We ran r2SCAN on the 9 O atoms (those within 4 Å of the defect) at an O vacancy (charge +2; the missing O was bonded to 4 In; nearest metals In at 2.3 Å, In at 2.5 Å, In at 2.6 Å, Zn at 3.2 Å and In at 3.4 Å) in amorphous multicomponent oxide with In, Ga and Zn cations in a mole ratio of 4:2:3 (remark: not checked against measurements; a learned potential made the glass; without the cell's charged background, about 0.2 eV higher per unit of positive charge) and found that its average defect-induced change in the initial-state O 1s binding energy of the same atoms is 0.14 eV.
When the product complex for the gas-phase protonolysis reaction Pt(CH2CHCH2)2 + HI → Pt(CH2CHCH2)I + CH3CHCH2 (singlet) is calculated with PW6B95-D3(BJ)//ωB97X-D3(BJ) (remark: not checked against measurements), the ΔH(298 K) relative to separated reactants is -149.0 kJ/mol.
We ran RPBE//rev-vdW-DF2 on the reaction Al(C2H5)(dmap)* → Al(dmap)* + C2H5* on Al/Cu-terminated θ-CuAl2(101) (dmap: 1-dimethylamino-2-propoxide) (remark: this method puts whole depositions too far uphill) and found that its reaction energy at infinite separation of the adsorbed species is 0.10 eV.
We ran r2SCAN+rVV10 with HSE06 band edges on W_Mg in MgZnSe2 in P-4m2 (an ordered alloy, in the growth that favours it most, with chemical potentials relative to the elements of 0 eV for W and -2.03 eV for Mg) (remark: an unsure finite-size correction; not checked against measurements) and found that its charge-state +3 formation energy (EF at the VB maximum) is 0.29 eV and its charge-state -3 formation energy (EF at the VB maximum) is 13.52 eV.